DFT results

Calculations on Si penetration into Ir(111) (1.7 Si atoms/nm², from its most stable site on the surface to that 2.15 to 4.3 Å deep) with rev-vdW-DF2 (remark: not checked against measurements; the saddle leads to a state with a displaced host atom) yield a ZPE-uncorrected overall barrier of 4.81 eV and a ΔE_ZPE (transition state minus initial state) of 0.02 eV. Calculations on a complex of the carbon vacancy and a fluorine-for-carbon substitution in 4H-SiC (on the hexagonal site of C and the quasi-cubic site of C, net spin 0 μB at charge +1 and 1 μB at charge 0, in a metastable form at charge 0) with HSE06 (remark: it has rearranged away from the named sites; such barriers missed their lab check, and real ones can be far lower) yield a Marcus-theory energy barrier to electron capture, initial charge +1 of 0.05 eV and an E_b (Marcus), hole capture, q = 0 of 1.88 eV. Calculations on CH3 adsorbed on Rh(100) (1.16 nm² cell) with RPBE//rev-vdW-DF2 yield an average binding energy per adsorbate at 0.9 per nm², with negative meaning bound of -1.59 eV, an average binding energy per adsorbate at 3.4 per nm², with negative meaning bound of -1.56 eV, an average binding energy per adsorbate at 5.2 per nm², with negative meaning bound of -1.52 eV, an average binding energy per adsorbate at 6.9 per nm², with negative meaning bound of -1.57 eV, an average binding energy per adsorbate at 8.6 per nm², with negative meaning bound of -1.37 eV and an average binding energy per adsorbate at 10.3 per nm², with negative meaning bound of -1.14 eV. With HSE06-D3(BJ)//r2SCAN+rVV10 with a ωB97M-V cluster correction, we obtain for the etch step (*Si)(*SiH)2SiH + F(g) → (*Si)(*SiH)2Si• + HF(g) (F• taking H) on Si(110), with one H on each top Si atom (1.25 nm² cell) (remark: not checked against measurements) a net energy change from isolated reactants to isolated products of -2.41 eV, an energy change on forming the adsorbed products from the separated reactants of -2.53 eV and an E_des of the gaseous product of 0.12 eV. With r2SCAN+rVV10, we obtain for a surface O atom (bonded to 2 H and Hf; donating an H bond to O; 0.2 Å below the adsorbate-free surface's top heavy atom) beside intact adsorbed MoO2Cl2 on hydroxylated (-111) facet of m-HfO2 bearing 2.3 terminal and 2.3 bridging OH groups plus 2.3 adsorbed H2O per nm² (coverage 0.76 per nm²) (remark: a bond of the surface opens) a distance from O to its nearest bonded H neighbour of 0.96 Å, a longest O–H bond of 1.01 Å, an interatomic distance between bonded O and Hf atoms of 2.24 Å and a r(H···O) as hydrogen-bond donor of 1.59 Å. With r2SCAN+rVV10//rev-vdW-DF2, we obtain for the reaction Si3H8* → SiH3SiHSiH3* + H* on Ru/Si-terminated CsCl-type RuSi(110) precovered with 2.1 tmm per nm² (0.97 nm² cell, tmm: trimethylenemethane) (remark: the same calculation in rev-vdW-DF2 missed its lab check on clean surfaces' barriers; the barrier may be far too high, as the path may not begin at the reactant's lowest pose) an apparent activation barrier, referenced to the gas-phase reactant of -2.44 eV. Calculations on O-site N in amorphous Ga-Zn mixed oxide ([Ga]:[Zn] = 1:1) (at an O site originally bonded to Ga at 1.85 Å, Ga at 1.89 Å, Zn at 1.97 Å) with HSE06 (remark: a learned potential made the glass; not checked against measurements, and a related check on crystals missed; the RPA puts such levels lower in energy; one site in one model; includes a lasting rearrangement of the glass) yield a (-1/+1) charge transition level below the CBM of 1.66 eV. Calculations on a bilayer of BiTeBr (Te-Bi-Br from the bottom) sliding from AbC AbC to AbC BcA stacking (sites lettered from the bottom, anions in capitals) with rev-vdW-DF2 (remark: not checked against measurements; sensitive to the choice of valence shells) yield an interlayer binding energy, AbC AbC stacking of 14.45 meV Å⁻², a sliding energy barrier from AbC AbC stacking of 25.35 meV per unit cell, a sliding energy barrier per unit area, starting from AbC AbC stacking of 1.599 meV Å⁻², a sliding barrier out of AbC BcA stacking of 15.09 meV per unit cell and a theoretical interlayer shear strength, sliding out of AbC AbC stacking of 314 MPa. With TASK on r2SCAN geometries, we obtain for Tl-doped 3C-SiC (F-43m) with 3.12% of the Si sites substituted (1.5×10²¹ cm⁻³) (periodic array of neutral dopants, at the undoped r2SCAN lattice, no spin-orbit coupling) (remark: not checked against measurements; its carriers are neither clearly free nor bound) a supercell magnetic moment per dopant atom of 0.96 μ_B, a Tl local moment of 0.07 μ_B and a magnetic moment on the neighbours of Tl of 0.28 μ_B. With HSE06 on r2SCAN geometries, we obtain for an extra Rh atom in amorphous GeO2 (charge +2, Fermi level at mid-gap, mean over cells' lowest sites) (remark: not checked against measurements; a learned potential made the glass) a dissolution energy with respect to a free Rh atom of -3.04 eV. Calculations on MgZnO2 (Pmc21) with Ce on 3.12% of the Zn sites (6.6×10²⁰ cm⁻³) (ordered alloy, periodic array of neutral dopants, at the undoped r2SCAN lattice, no spin-orbit coupling) with r2SCAN (remark: not checked against measurements; its carriers are neither clearly free nor bound) yield a fraction of the conduction band edge state on cerium of 2.4 % and an exchange splitting of the conduction band minimum (minority minus majority spin) of 0.011 eV. With r2SCAN with HSE06 band edges, we obtain for a rhenium-for-gallium substitution in Ga7AlAs8 (No. 216) (an ordered alloy, on the 4a site with 4 As neighbours at a mean 2.46 Å) (remark: spin-orbit coupling matters here, and is left out; less sure for a partly filled d or f shell; a charge may not be stable) a (+1/+2) charge transition level above the VBM of 0.00 eV and a (+1/+2) charge transition level below the CBM of 1.48 eV. With ωB97X-D3(BJ), we obtain for the reactant complex of the gas-phase protolysis IrCl(CO)3 + (CH3)3CNH2 → Ir((CH3)3CNH)(CO)3 + HCl (singlet) a H-Cl internuclear distance for the bond formed in going from reactants to products of 2.82 Å and a H-Cl Mayer bond order (bond formed by the reaction) of 0.00. Calculations on the Mn-O pair (Mn on Cu's site and interstitial O) in Cu (Fm-3m) (108-site supercell, 3.05 Å apart, sharing 3 host neighbours, O beside 6 Cu) with r2SCAN yield a minimum O-Cu distance of 1.96 Å. Calculations on an O atom (bonded to 3 In and 1 Ga; to 2 In, 1 Ga and 1 Zn without the defect; 2.74 Å from the defect) at interstitial H (charge -1; as a hydroxyl; nearest metals Zn at 2.6 Å, In at 2.6 Å, Ga at 2.6 Å, Zn at 2.6 Å and Ga at 2.7 Å) in amorphous In-Ga-Zn-O (In:Ga:Zn = 5:1:3) with r2SCAN (remark: not checked against measurements; a learned potential made the glass; it may ionize in a larger cell; metals trap two of the electrons, and in HSE06 such forms are almost never as stable as charge +1; includes a lasting rearrangement of the glass; without the cell's charged background, about 0.2 eV higher per unit of positive charge; with the core hole its sign may differ) yield an initial-state O 1s core-level binding energy shift relative to the O average in the defect-free film of 0.36 eV and an O 1s binding energy shift in the initial-state approximation, relative to the same atom without the defect of -0.62 eV. Calculations on the adsorbed product of the step O-SnMe3* + H2O → O-SnMe2(OH)* + CH4 (earlier: SnMe4 binds at O-H and loses Me as CH4) on ZnO(0001) (wurtzite, hydroxylated, 5.6 bridging OH/nm²) (coverage 0.92 per nm²) with r2SCAN on r2SCAN+rVV10 geometries (remark: the slab has an unscreened polarization field; the product may have lower forms) yield a vacuum level with the adsorbate relative to that of the adsorbate-free surface of 0.46 eV. Calculations on a shorted FeCAP made of (001)-oriented Pca21 Hf0.5Zr0.5O2 and Mo(110) electrodes (8 cation planes thick, ordered alloy, bcc Mo strained to fit the film, abrupt single-domain model, polarization counted from cubic fluorite, with Ru in place of the metal of the electrode's first plane at its top interface, polarized away from the top interface, planes counted from the interface that the polarization points away from) with r2SCAN+rVV10 (remark: not checked against measurements) yield a mean net Bader charge on the cations of cation layer 7 of 2.66 e and a mean net Bader charge on the cations of cation layer 8 of 2.28 e. With harmonic transition-state theory on rev-vdW-DF2, we obtain for the surface reaction Al(CH3)3Cl_ads → Al(CH3)2Cl_ads + CH3_ads over W(110) (remark: this method missed its lab check on barriers; a bond is so stretched that an adsorbate may be little more than its pieces) a base-10 logarithm of the forward reaction rate constant in s⁻¹ at 200 °C of 12.3, a base-10 logarithm of the forward reaction rate constant in s⁻¹ at 300 °C of 12.3 and a base-10 logarithm of the forward reaction rate constant in s⁻¹ at 400 °C of 12.4. Calculations on a lanthanum-for-hafnium substitution in HfZrO4 (No. 7) (net spin 3 μB at charge +2 and 2 μB at charge +1) with HISS (remark: the same atoms are lower as another defect; the spin is unsure; such values missed their lab check) yield a vertical emission energy for radiative capture of an electron by the defect in charge state +2 of 4.16 eV. With r2SCAN, we obtain for substitutional Ge on the As site at the As-core 30° Shockley partial in BAs (No. 216) (Burgers vector 1/6⟨112⟩, line along ⟨110⟩, glide plane (111), core structure: glide set, with its core atoms paired along the line, one defect per 13.5 Å of line) (remark: this method missed its lab check in Si; includes the potential of a charged line, which depends on the cell) a defect–dislocation binding energy at E_F = E_V + 0.11 eV, positive for attraction of 0.75 eV and a defect–dislocation binding energy at E_F = E_V + 0.7 eV, positive for attraction of 0.75 eV. Calculations on the aqueous equilibrium [Sr(C2HO4)(H2O)6]⁺ ⇌ [Sr(C2O4)(H2O)6] + H⁺ (ligand, in any protonation state: oxalate) with LC-ωPBE-D3(BJ)/SMD//B3LYP-D4 with no outer waters and a literature proton hydration energy (remark: the same calculation in ωB97M-V/SMD missed its lab check; the method's mean absolute error on like measurements is 4.1 log units) yield an acid ionization constant (pK_a) at 25 °C of 6.0. With DD-RSH-CAM + a hydrogenic model with r2SCAN's band mass, we obtain for Zr on Sb's site in BiSbTe3 (P2/m) (an ordered alloy) (remark: an unsure finite-size correction; spin-orbit coupling matters here, and is left out; less sure for a partly filled d or f shell; this method missed its lab check) a (0/+1) charge transition level above the VBM of 0.47 eV and a (0/+1) charge transition level below the CBM of 0.00 eV. Calculations on the reaction Mo(CH2CHCH2)Cp(CO)2* + O* → Mo(CH2CHCH2)Cp(CO)* + CO2* on Mo(111) with harmonic transition-state theory on optB88-vdW//rev-vdW-DF2 (remark: the same calculation in rev-vdW-DF2 missed its lab check on barriers; an adsorbate's ring lies on the surface, and has nearly left its metal; the barrier may be far too high, as the path may not begin at the reactant's lowest pose; only an estimate, as no saddle converged) yield a log10 of the reverse rate coefficient in s⁻¹ per surface site at 300 °C, for unit coverages of the reacting species of -0.8. With r2SCAN+rVV10, we obtain for a single Ti adatom on bare InP(110) (remark: the adatom is metastable, as it's lower once it enters or rearranges the surface; it lies within the top layers, so is no ordinary adatom) a nearest-neighbour distance to P at the preferred adsorption site of 2.34 Å, a vertical distance above the outermost atom of the clean surface, at the minimum-energy site of -0.41 Å, a Bader charge in the ground-state adsorption site of 1.39 e and a size of the adatom's Hirshfeld spin moment at its lowest-energy binding site of 0.00 μ_B.